- BiInRb2I6 (Fm-3m): r²SCAN-L orientationally averaged effective hole mass (harmonic average) 0.059 mₑ
- TaZr2S6, neutral missing S atom (next to 2 Ta and 1 Zr) in a sheet, 27 atoms per supercell, pure elements as reference: HSE (remark: doubtful: it includes the strain energy of another functional's geometry) defect formation energy 2.4 eV
- NbHfSe3Te (Pm): rVV10 K0 37 GPa
- caesium hexachlororuthenate(IV) (Cs2RuCl6) (Fm-3m), (110)-oriented surface, 14.3 Å thick layer: r²SCAN largest on-site spin moment 1.462 μB
- germanium(II) telluride (GeTe) (P4/m), (100)-oriented surface, 11.1 Å thick layer: HSE electron affinity (EA) 4.0 eV [lab value: GeTe (R3m): electron affinity = 4.2 eV (2e+20 carriers per cm³, from Al-Al2O3-GeTe junction, tunnelling)]
- W2NbGe2Si4 (I4mm): BLYP N(E) within ~0.2 eV of EF 0.234 states/eV per atom
- Sc4ZrAg5 (P4/mmm), (110) surface, 7.1 Å film: r²SCAN+D3(BJ)-ATM surface energy per unit area 1.4 J/m2
- Ru9Zn7Sb8 (Fm-3m), As substituting for Sb (4-fold site), 1 in 8: r²SCAN length of lattice vector a 11.84 Å, ⟨d⟩ from the doped site to its 4 NNs 2.489 Å, lattice volume change on a per-atom basis -1.645 %
- CuPd2Mg (Fm-3m): r²SCAN length of lattice vector a 6.104 Å, D_calc 8.783 g/cc, average nearest-neighbour interatomic distance 2.643 Å, minimum distance between any two atoms 2.643 Å
- IrBaGeO6(11-20) surface (P312), 7.7 Å thick layer: GGA-PBEsol (remark: not the ground state) work function φ 5.9 eV
- CdNa2STe(11-20) surface (P3m1), 4.6 Å thick layer: GGA-PBEsol electron affinity (EA) 2.4 eV
- SnMgPAs (I2_12_12_1), Ga dopant on a Sn site, 1 of 8 replaced: GGA-PBEsol computed largest eigenvalue gap in the neighborhood of the Fermi level 0.940 eV, computed ε(lowest unoccupied) − ε(highest occupied) 0.000 eV
- Ti4SbN2S (P-6m2), neutral N vacancy, 32-atom cell, from the pure elements: PET-OMat-S (machine-learned potential) defect formation energy 3.7 eV
- Al2IrCr(110) surface (Fm-3m), 6.4 Å thick layer: LDA N(E) within ~0.2 eV of EF 0.509 states/eV per atom, largest on-site spin moment 3.161 μB
- Nb3Cr (Fm-3m), neutral Nb-on-Cr antisite, 32-atom cell: r²SCAN N(E) within ~0.4 eV of EF 1.210 states/eV per atom
- TiCaSb2 (R3m), Sc dopant on a Ca site, 1 of 7 replaced: r²SCAN ΔE_sub 0.5 eV